Computed values

| formula | symmetry | system | measured | method | remark | result |
|---|---|---|---|---|---|---|
| MoWTi₂S₂Se₆ | Pmm2 | biaxially strained by -2% in the (010) plane | - | DFT-r2SCAN | - | electronic DOS in a window of about ±0.4 eV centered on the Fermi energy 0.472 states/eV per atom |
| Al5N2Sb2P | Cm | - | - | DFT-r2SCAN | - | ΔEf -0.52 eV per atom |
| Sn₂Sc | Cmcm | - | - | HSEsol | - | average volume per atom 22.7 A^3/atom |
| Sc2Te3 | Immm | - | Sc2Te3 (hexagonal): density 5.29 g/cm³ (298 K) | DFT-r2SCAN | - | mass density 5.098 g/cm3; nearest-neighbor distance averaged over all atoms 2.915 angstrom; a 4.115 angstrom; lattice parameter b 5.857 angstrom; lattice parameter c 12.78 angstrom; average distance from the Te site to its 4 nearest neighbors 2.923 angstrom |
| Al₂GaInN₃As | Cm | - | - | DFT-r2SCAN | doubtful | ε(0) 12.2 |
| SnCd₄Se₅ | I4/mmm | in the Cd₄SnS₅ lattice | - | HISS | - | electronic DOS in a window of about ±0.2 eV centered on the Fermi energy 0.082 states/eV per atom |
| LaRh2Si2N | I4/mmm | +4.5% biaxial strain in the (100) plane | - | DFT-HSE06 | - | average volume per atom 16.3 A^3/atom |
| Al4PAs3 | Amm2 | - | - | SCAN | - | hole eff. mass (directional harmonic avg.) 0.280 mₑ |
| YScLi₂Se₄ | P2/m | - | - | PET-MAD-S 1.6 (machine-learned potential) | without LO-TO splitting | ω_max(Γ) 297 cm^-1 |
| Mg2Cd4TeSSe4 | C2/m | -2.25% biaxial strain in the (001) plane | - | N12 | - | lowest q = 0 optical phonon frequency ν_opt (minus sign if imaginary) -44.14 cm^-1 |
| NbB4 | C2/m | - | - | DFT (LDA) | - | average volume per atom 8.9 A^3/atom |
| ZrBiCuS₄ | Imma | under an applied pressure of 0.5 GPa | - | DFT-PBEsol | - | lowest q = 0 optical phonon frequency ν_opt (minus sign if imaginary) 38.39 cm^-1 |
| NiCoTe₄ | P2/m | - | - | r²SCAN+rVV10 | - | electronic DOS in a window of about ±0.4 eV centered on the Fermi energy 0.406 states/eV per atom |
| SnZr₂N | R3m | - | - | DFT-PBEsol | without LO-TO splitting | ω_max(Γ) 505 cm^-1 |
| silver indium telluride | I4̄2m | +1% biaxial (110) strain at constant perpendicular cell length | - | DFT-r2SCAN | - | nearest-neighbor distance averaged over all atoms 2.688 angstrom; d_min(In–first shell) 2.860 angstrom; longest In–neighbour distance in the first coordination sphere 2.868 angstrom |
| Pb5SSe2Te2 | I4mm | - | - | DFT-PBEsol | - | electron band mass 0.57 mₑ |
| Co₃TiLu₂ | P2/m | - | - | DFT-r2SCAN | doubtful | electronic DOS in a window of about ±0.4 eV centered on the Fermi energy 0.444 states/eV per atom; spin polarisation of the electronic states near the Fermi level 25.94 %; maximum site-projected spin moment 1.257 μ_B |
| MgZnBaTe₃ | Cmcm | - | - | r²SCAN+D3(BJ)-ATM | doubtful: it includes the strain energy of another functional's geometry | ΔEf -1.05 eV per atom |
| MgHgBe2Te4 | P3m1 | - | - | DFT-PBEsol | without LO-TO splitting | ω_max(Γ) 480 cm^-1 |
| Sn₃S₃Se₂Te | R3 | - | - | r²SCAN+D3(BJ) | - | electron band mass 0.34 mₑ |
| Co₂Ge₂Si | P3̄m1 | - | - | DFT-r2SCAN | - | bulk resistivity at room temperature 46.1 micro-ohm cm |
| Co2C | Pnnm | -2.4% uniaxial strain along [100] | - | DFT-r2SCAN | - | electronic DOS in a window of about ±0.2 eV centered on the Fermi energy 0.839 states/eV per atom; strain energy Es 3.727 meV per atom; σ_uniaxial (tensile > 0) -5.558 GPa |
| dimanganese arsenide | P4/nmm | uniaxially strained by +1% along [100] | - | DFT-PBEsol | - | total magnetic moment per atom 1.62 μ_B/atom |
| ZnRhNiTa | I4̄m2 | - | - | SevenNet-l3i5 (machine-learned potential) | doubtful: it relaxed to a cell whose proportions differ from the given one's by over 8% | lowest q = 0 optical phonon frequency ν_opt (minus sign if imaginary) 76.74 cm^-1 |
| zinc silicon phosphide | Pna2₁ | - | - | PET-MAD-S 1.6 (machine-learned potential) | - | average volume per atom 19.0 A^3/atom |
| AuNiRhTa | I4̄m2 | - | - | r²SCAN+rVV10 | - | computed band-gap energy 0.00 eV |
| Cs3RbPb4I12 | Pm | - | - | DFT-PBEsol | - | computed band-gap energy 2.36 eV |
| NbCsNa₂O₄ | I4̄2m | biaxially strained by -2% in the (001) plane | - | DFT (LDA) | - | strain energy Es 4.708 meV per atom; average in-plane normal stress (+ tensile, − compressive) -2.260 GPa |
| AlB2PAs2 | Imm2 | - | - | evGW0@r²SCAN | - | computed direct band gap 2.110 eV |
| CdRu₂Sc₃ | P4/mmm | - | - | SG4 | - | ΔEf -0.48 eV per atom |
| Ga₃NiLa₂ | Pmm2 | - | - | r²SCAN+rVV10 | - | ΔEf -0.64 eV per atom |
| Zn₂HgCdTe₂Se₂ | P2 | - | - | vdW-DF-cx | - | average volume per atom 29.0 A^3/atom |